{"formula": "CoRh", "sg": "P4/nmm, tetragonal", "case": "4:4 superlattice", "xc": "DFT-PBE", "DOS near E_F (about ±0.4 eV) [states/eV per atom]": 1.393, "spin polarisation near the Fermi level [%]": -27.86, "largest local magnetic moment (spin contribution) [Bohr magnetons]": 1.756}
{"formula": "Hf₂ZrCB₂", "sg": "P3m1, trigonal", "xc": "DFT-PBE", "DOS near E_F (about ±0.4 eV) [states/eV per atom]": 0.406}
{"formula": "Pb₄GeCSn₂", "sg": "P3m1, trigonal", "case": "1:1 superlattice", "xc": "DFT-PBE", "DOS near E_F (about ±0.4 eV) [states/eV per atom]": 0.540}
{"formula": "InGaPSb", "sg": "P3m1", "xc": "DFT-PBEsol", "DOS near E_F (about ±0.4 eV) [states/eV per atom]": 0.187}
{"formula": "PtCd₂Zn", "sg": "Pmm2, orthorhombic", "xc": "DFT (r2SCAN)", "DOS near E_F (about ±0.4 eV) [states/eV per atom]": 0.315}
{"formula": "MnSb", "sg": "P6₃/mmc, hexagonal", "xc": "DFT (r2SCAN)", "DOS near E_F (about ±0.4 eV) [states/eV per atom]": 0.426, "spin polarisation near the Fermi level [%]": 4.66, "largest local magnetic moment (spin contribution) [Bohr magnetons]": 3.367, "observed": "ordered moment = 3.3 μB (powder, for Mn, 293 K, form factor extrapolated to H = 0, neutron diffraction)"}
{"formula": "NbMo₃", "sg": "R-3m, rhombohedral", "xc": "DFT-PBEsol", "DOS near E_F (about ±0.4 eV) [states/eV per atom]": 0.531}
{"formula": "fcc Pt", "xc": "DFT (r2SCAN)", "DOS near E_F (about ±0.4 eV) [states/eV per atom]": 1.463, "direction-averaged Drude plasma frequency [eV]": 8.807, "direction-averaged ρλ [10⁻¹⁶ Ω m²]": 3.614, "observed": "plasma energy = 5.1 eV"}
{"formula": "Hf3Zr3AlSn", "sg": "R-3", "case": "2 + 2 superlattice", "xc": "DFT-PBEsol", "DOS near E_F (about ±0.4 eV) [states/eV per atom]": 1.129}
{"formula": "MoNi3", "sg": "Pmmn", "xc": "DFT-PBEsol", "DOS near E_F (about ±0.4 eV) [states/eV per atom]": 0.836}
{"formula": "CdHgO2", "sg": "P4/mmm", "case": "1 + 1 superlattice", "xc": "DFT-PBEsol", "remark": "doubtful: the average over energy may be far from the value at the Fermi level itself, and can even change the other way", "DOS near E_F (about ±0.4 eV) [states/eV per atom]": 0.129}
{"formula": "TiMo₂RuCN", "sg": "Imm2, orthorhombic", "case": "1:1 superlattice", "xc": "DFT-PBE", "DOS near E_F (about ±0.4 eV) [states/eV per atom]": 0.558}